DFT results

With r²SCAN, we obtain for Co8Ga [I4/mmm, No. 139] a mass density of 8.99 g/cm3, a formation energy with respect to competing phases of 23 meV/atom, a cohesive energy (E_coh) of 4.54 eV/atom and a N(E_F) of 0.59 per eV per atom. With r²SCAN+rVV10, we obtain for ordered CaSe0.5S0.5 [R-3m, No. 166] a mass density of 3.27 g/cm3, a formation energy with respect to competing phases of 7 meV/atom and a cohesive energy (E_coh) of 4.95 eV/atom.